Within HSE06 ΔSCF on r²SCAN+rVV10 geometries, an N atom (in C9H17N2Zr; bonded to 2 C and Zr) of the adsorbed product of the step O-H* + ZrCp(NMe2)3 → O-Zr(C5H5)(NMe2)2* + HNMe2 on am-HfO2 with a surface OH concentration of 6.7 per nm² (coverage = 0.84/nm2) (remark: not checked against measurements; one small patch, and a learned potential made the glass; the product may have lower forms) is found to have a core-level N 1s binding-energy shift (relative to N bonded to 2 C and Zr in gaseous ZrCp(NMe2)3, a mean over 3 such atoms) of -0.94 eV.
Within PBEsol ΔSCF on r²SCAN+rVV10 geometries, an N atom (bonded to 2 C and Hf; one of 2 alike) of intact adsorbed Hf(NMe2)4 on clean Si0.5Ge0.5(100)-p(2×2) with buckled dimers (coverage = 0.82/nm2) (remark: not checked against measurements; one random arrangement of the alloy; a bond of the surface opens) is found to have a core-level N 1s binding-energy shift (relative to N bonded to 2 C and Hf in gaseous Hf(NMe2)4) of -0.03 eV.
An N atom (in C6H18N3Zr; bonded to 2 C and Zr; one of 3 alike) of the adsorbed product of the step O-H* + Zr(NMe2)4 → O-Zr(NMe2)3* + HNMe2 on Ge(100)-(2×1) with every dimer capped by one OH and one H, the OH groups aligned on one side of the row (coverage = 0.78/nm2) was studied in r²SCAN ΔSCF on r²SCAN+rVV10 geometries (remark: not checked against measurements; the product may have lower forms), where its core-level N 1s binding-energy shift (relative to N bonded to 2 C and Zr in gaseous Zr(NMe2)4) equals -0.28 eV, its initial-state part of the N 1s shift (relative to N bonded to 2 C and Zr in gaseous Zr(NMe2)4) equals 0.67 eV and its final-state (screening) part of the N 1s shift (relative to N bonded to 2 C and Zr in gaseous Zr(NMe2)4) equals -0.95 eV.
Within HSE06 ΔSCF on r²SCAN+rVV10 geometries, an N atom (in C5H16NSi, which has no bond to the surface; bonded to H, 2 C and Si; donating an H bond to S) of reacted SiMe3(NMe2) (turned into C5H16NSi (with H from the slab, with no bond to the surface)) on zb-ZnS(110) with one H2S per outermost Zn, 1/3 dissociated into SH + H (coverage = 0.82/nm2) (remark: not checked against measurements; the surface is metastable, as it has a lower form; other products may be lower) is found to have a core-level N 1s binding-energy shift (relative to N bonded to 2 C and Si in gaseous SiMe3(NMe2)) of 2.68 eV.
An N atom (in C4H12HfN2; bonded to 2 C and Hf) of the adsorbed product of the step Hf(NMe2)3* → Hf(NMe2)2* + NMe2* (earlier: Hf(NMe2)4 dissociates at its bond to NMe2) on bare a-InGaZnO4 (coverage = 0.86/nm2) was studied in HSE06 ΔSCF on r²SCAN+rVV10 geometries (remark: not checked against measurements; one small patch, and a learned potential made the glass; the product may have lower forms), where its core-level N 1s binding-energy shift (relative to N bonded to 2 C and Hf in gaseous Hf(NMe2)4) equals 0.16 eV.
An N atom (bonded to 2 Al at 1.90 to 1.91 Å and 2 Ga at 1.95 to 1.97 Å; 3.2 Å from the defect's centre; 4.1 Å into the Al0.25Ga0.75N from the interface at the Ga face (0001) of Al0.25Ga0.75N) at an N vacancy (charge +1; 4.0 Å into the Al0.25Ga0.75N from the interface at the Ga face (0001) of Al0.25Ga0.75N) in a stack of Al0.25Ga0.75N(0001)–Al2O3 interface structure was studied in HSE06 ΔSCF (remark: atoms' shifts narrowly missed their lab check; one small model of the interface; the glass has partly ordered), where its core-level N 1s binding-energy shift (relative to the mean line inside the Al0.25Ga0.75N without the defect) equals 0.27 eV.
Within HSE06 ΔSCF, an N atom (bonded to 3 Si at 1.67 to 1.75 Å; bonded to the added Si; 6.4 Å into the amorphous Si3N4 from the other interface) at interstitial Si (charge +2; 6.8 Å into the amorphous Si3N4 from the interface) in a stack of SiO2/Si3N4 (remark: atoms' shifts narrowly missed their lab check; one small model of the interface; includes a wider rearrangement of the stack; a bond of the stack has broken; not converged with the cell's size) is found to have a core-level N 1s binding-energy shift (relative to the mean line inside the amorphous Si3N4 without the defect) of 0.56 eV.
A substitutional B impurity at the Al site neighboring a substitutional Hf impurity at the Al site in AlN (charge -1, atom: N with 1 B at 1.67 Å, 2 Al at 1.89 Å and 1 Hf at 2.07 Å, 1.7 Å from the defect) was studied in r²SCAN ΔSCF (remark: such values missed their lab check; the ground state's spin is unsure), where its core-level N 1s binding-energy shift (relative to the perfect crystal) equals -0.49 eV, its initial-state part of the N 1s shift (relative to the perfect crystal) equals -0.13 eV and its final-state (screening) part of the N 1s shift (relative to the perfect crystal) equals -0.36 eV.
Within HSE06 ΔSCF, an N atom (bonded to 1 Si at 1.76 Å and 3 Ga at 1.93 to 2.00 Å; 2.0 Å from the defect's centre; 0.9 Å into the GaN from the interface) at a Ga dangling bond (backed by three N) (charge 0; spin moment 1 μB; 0.7 Å into the GaN from the interface) in a stack of GaN(1-100)–SiO2 interface structure (remark: atoms' shifts narrowly missed their lab check; one small model of the interface; the mean of any spin-split line) is found to have a core-level N 1s binding-energy shift (relative to the same atom without the defect) of -0.05 eV.
An N atom (bonded to 6 Ti at 2.09 to 2.13 Å; 3.5 Å from the defect's centre; 2.1 Å into the electrode from the electrode's outer plane against the amorphous HfO2) at interstitial H (3.2 Å into the electrode from the electrode's outer plane against the amorphous HfO2) in a stack of amorphous HfO2 and amorphous SiO2 between TiN(001) electrodes with 1.7 more O per nm² was studied in r²SCAN ΔSCF (remark: atoms' shifts narrowly missed their lab check; one small model of the interface; the stack has a lower, rebuilt form), where its core-level N 1s binding-energy shift (relative to the same atom without the defect) equals -0.07 eV.
Within RPBE ΔSCF on r²SCAN+rVV10 geometries, an N atom (bonded to 2 C and Ti, and to Cu of the surface; one of 2 alike) of intact adsorbed Ti(NMe2)4 on bare Cu(111) (coverage 0.67 per nm²) (remark: not checked against measurements) is found to have a core-level N 1s binding-energy shift (relative to N bonded to 2 C and Ti in gaseous Ti(NMe2)4, after adding the adsorbate-free surface's work function) of 0.27 eV.
Within r²SCAN ΔSCF on r²SCAN+rVV10 geometries, an N atom (in C2H6N; bonded to 2 C, and to In of the surface) of the adsorbed product of the step Ti(NMe2)4 → Ti(NMe2)3* + NMe2* on pristine InP (110) facet (coverage = 0.68/nm2) (remark: not checked against measurements; the product may have lower forms) is found to have a core-level N 1s binding-energy shift (relative to N bonded to 2 C and Ti in gaseous Ti(NMe2)4) of -1.00 eV, an initial-state part of the N 1s shift (relative to N bonded to 2 C and Ti in gaseous Ti(NMe2)4) of 0.46 eV and a final-state (screening) part of the N 1s shift (relative to N bonded to 2 C and Ti in gaseous Ti(NMe2)4) of -1.46 eV.
An N atom (bonded to 2 C and Si) of intact adsorbed SiMe2(NMe2)2 on bare GaAs(110) (coverage 0.74 per nm²) was studied in HSE06 ΔSCF on r²SCAN+rVV10 geometries (remark: not checked against measurements), where its core-level N 1s binding-energy shift (relative to N bonded to 2 C and Si in gaseous SiMe2(NMe2)2) equals 0.15 eV.
Within HSE06 ΔSCF on r²SCAN+rVV10 geometries, an N atom (in C9H24HfN3; bonded to 2 C and Hf, and to Zr of the surface) of the adsorbed product of the step O-H* + Hf(NEtMe)4 → O-Hf(NEtMe)3* + HNEtMe on hydroxyl-covered m-ZrO2(-111) with terminal OH at 2.3/nm², bridging OH at 2.3/nm² and H2O at 2.3/nm² (coverage = 0.75/nm2) (remark: not checked against measurements; the product may have lower forms) is found to have a core-level N 1s binding-energy shift (relative to N bonded to 2 C and Hf in gaseous Hf(NEtMe)4) of -0.24 eV.
An N atom (bonded to 2 C and Zr, and to Al of the surface) of intact adsorbed Zr(NEtMe)4 on am-Al2O3 with a surface OH concentration of 7.2 per nm² (coverage = 0.45/nm2) was studied in r²SCAN ΔSCF on r²SCAN+rVV10 geometries (remark: not checked against measurements; one small patch, and a learned potential made the glass; the surface is metastable, as it has a lower form; at best metastable, as a reacted form is lower; a bond of the surface opens), where its core-level N 1s binding-energy shift (relative to N bonded to 2 C and Zr in gaseous Zr(NEtMe)4) equals 0.68 eV, its initial-state part of the N 1s shift (relative to N bonded to 2 C and Zr in gaseous Zr(NEtMe)4) equals 1.19 eV and its final-state (screening) part of the N 1s shift (relative to N bonded to 2 C and Zr in gaseous Zr(NEtMe)4) equals -0.51 eV.
An N atom (in C4H13N2Si; bonded to 2 C and Si) of the adsorbed product of the step SiH(NMe2)3 → SiH(NMe2)2* + NMe2* on pristine TiN (100) facet (coverage = 0.86/nm2) was studied in PBEsol ΔSCF on r²SCAN+rVV10 geometries (remark: not checked against measurements; the program warned about the relaxation's electronic state; the product may have lower forms; the hole is probably overscreened in this small cell), where its core-level N 1s binding-energy shift (relative to N bonded to 2 C and Si in gaseous SiH(NMe2)3, after adding the adsorbate-free surface's work function) equals -1.94 eV.
An N atom (bonded to 2 C and Ta; N-C 1.46 Å, N-Ta 2.04 Å; one of 3 alike) of intact adsorbed Ta(NMe2)5 on Si-terminated bare CoSi2(111) surface (outermost trilayer Si-Co-Si) (coverage = 0.91/nm2) was studied in PBEsol ΔSCF on r²SCAN+rVV10 geometries (remark: not checked against measurements; at best metastable, as a reacted form is lower; the hole is probably overscreened in this small cell), where its core-level N 1s binding-energy shift (relative to N bonded to 2 C and Ta in gaseous Ta(NMe2)5, a mean over 5 such atoms, after adding the adsorbate-free surface's work function) equals 0.49 eV.
An N atom (bonded to 3 Si at 1.71 to 1.80 Å; 0.0 Å from the defect's centre; 3.2 Å into the amorphous Si3N4 from the interface at the Ga face (0001) of GaN) at an N dangling bond (backed by two Si) (charge -1; 3.2 Å into the amorphous Si3N4 from the interface at the Ga face (0001) of GaN) in a stack of Si3N4/GaN (polar faces) was studied in PBEsol ΔSCF on HSE06 geometries (remark: atoms' shifts narrowly missed their lab check; one small model of the interface; the defect has rebonded away from its first site), where its core-level N 1s binding-energy shift (relative to the same atom without the defect) equals -0.88 eV, its initial-state part of the N 1s shift (relative to the same atom without the defect) equals -0.55 eV and its final-state (screening) part of the N 1s shift (relative to the same atom without the defect) equals -0.33 eV.
Within PBEsol ΔSCF on r²SCAN geometries, a substitutional As impurity at the N site neighboring a substitutional B impurity at the Ga site in GaN (charge +2, atom: N with 1 B at 1.55 Å, 1 As at 2.10 Å and 2 Ga at 2.11 to 2.12 Å, 1.6 Å from the defect) (remark: such values missed their lab check) is found to have a core-level N 1s binding-energy shift (relative to the perfect crystal) of 1.60 eV.
Within HSE06 ΔSCF on r²SCAN geometries, B on the N site neighboring a substitutional O impurity at the N site in h-BN (at the measured lattice, charge +1, atom: N with 3 B at 1.41 to 1.47 Å, 2.5 Å from the defect) (remark: such values missed their lab check) is found to have a core-level N 1s binding-energy shift (relative to the perfect crystal) of 1.37 eV.
Within PBEsol ΔSCF on r²SCAN+rVV10 geometries, an N atom (in C6H18N3Si; bonded to 2 C and Si, and to Si of the surface; N-C 1.49 Å, N-Si 2.09 Å, N-surface Si 1.80 Å) of reacted SiH(NMe2)3 (split into C6H18N3Si (on N and Si) and H (on N)) on bare (0001) β-Si3N4 (coverage = 0.67/nm2) (remark: not checked against measurements; the surface is metastable, as it has a lower form; other products may be lower) is found to have a core-level N 1s binding-energy shift (relative to N bonded to 2 C and Si in gaseous SiH(NMe2)3) of 1.18 eV.
Within HSE06 ΔSCF on r²SCAN+rVV10 geometries, an N atom (in C4H12InN2; bonded to 2 C and In) of the adsorbed product of the step O-H* + In(NMe2)3 → O-In(NMe2)2* + HNMe2 on hydroxylated (0001) surface of wurtzite ZnO with 5.6 bridging OH groups per nm² (coverage = 0.92/nm2) (remark: not checked against measurements; the slab has an unscreened polarization field; the product may have lower forms) is found to have a core-level N 1s binding-energy shift (relative to N bonded to 2 C and In in gaseous In(NMe2)3) of -2.83 eV.
Within r²SCAN ΔSCF on r²SCAN+rVV10 geometries, an N atom (in C9H17N2Zr; bonded to 2 C and Zr) of the adsorbed product of the step O-H* + ZrCp(NMe2)3 → O-Zr(C5H5)(NMe2)2* + HNMe2 on OH-terminated β-Ga2O3(010) with 5.8 terminal and 5.8 bridging hydroxyls per nm² (coverage = 0.73/nm2) (remark: not checked against measurements; the product may have lower forms) is found to have a core-level N 1s binding-energy shift (relative to N bonded to 2 C and Zr in gaseous ZrCp(NMe2)3, a mean over 3 such atoms) of -0.34 eV, an initial-state part of the N 1s shift (relative to N bonded to 2 C and Zr in gaseous ZrCp(NMe2)3, a mean over 3 such atoms) of 0.54 eV and a final-state (screening) part of the N 1s shift (relative to N bonded to 2 C and Zr in gaseous ZrCp(NMe2)3, a mean over 3 such atoms) of -0.88 eV.
An N atom (in C8H23N4Ta; bonded to 2 C and Ta; accepting an H bond from O; one of 3 alike) of the adsorbed product of the step O-Ta(NMe2)4* + H → O-Ta(NMe2)3(NMeCH2)* + H2 (earlier: Ta(NMe2)5 binds at O-H and loses NMe2 as HNMe2) on α-cristobalite SiO2(101) slab with single (Q3) silanols at a coverage of 4.9 nm⁻² (coverage = 0.61/nm2) was studied in HSE06 ΔSCF on r²SCAN+rVV10 geometries (remark: not checked against measurements; the product may have lower forms), where its core-level N 1s binding-energy shift (relative to N bonded to 2 C and Ta in gaseous Ta(NMe2)5, a mean over 5 such atoms) equals 0.62 eV.
An N atom (bonded to 1 H at 1.00 Å and 3 Ga at 1.95 to 1.96 Å; bonded to the added H; 3.8 Å into the GaN from the interface at the N face (000-1) of GaN) at interstitial H (charge +1; 2.8 Å into the GaN from the interface at the N face (000-1) of GaN) in a stack of epitaxial Al0.25Ga0.75N constrained to the in-plane lattice of its GaN(0001) substrate was studied in PBEsol ΔSCF on HSE06 geometries (remark: atoms' shifts narrowly missed their lab check; one small model of the interface; the alloy is an ordered stand-in), where its core-level N 1s binding-energy shift (relative to the mean line inside the GaN without the defect) equals 1.07 eV, its initial-state part of the N 1s shift (relative to the mean line inside the GaN without the defect) equals 0.68 eV and its final-state (screening) part of the N 1s shift (relative to the mean line inside the GaN without the defect) equals 0.39 eV.